{"compound": "Ge3Rh2Sm3", "space_group": "Cmcm, orthorhombic", "method": "DFT-r2SCAN", "energy of formation [eV per atom]": -1.0}